{"formula": "clean β-Si3N4(0001) surface", "case": "band of the antisymmetric C-H stretch of CH3 bonded to Si (the higher in wavenumber of 2 such; 2 modes per cell) at the reacting site after the step SiMe3(NMe2) → SiMe3* + NMe2*, 1.5 nm² surface cell", "xc": "r2SCAN+rVV10", "remark": "not checked against measurements; the product may have lower forms", "infrared intensity (per cell, field normal to the surface) [km/mol]": 3.0}
{"formula": "amorphous GeO2 network", "case": "one He atom, at one cell's bottleneck, in a ring of 7 Ge and 7 O atoms, centred 2.27 Å from the nearest atom of the undisturbed glass, closest contact He to O 2.55 Å, at the transition state", "xc": "r2SCAN+rVV10", "remark": "a learned potential made the glass", "harmonic wavenumber of the guest with the glass held still (highest mode) [cm-1]": 310, "harmonic wavenumber of the guest with the glass held still (2nd highest mode) [cm-1]": 200}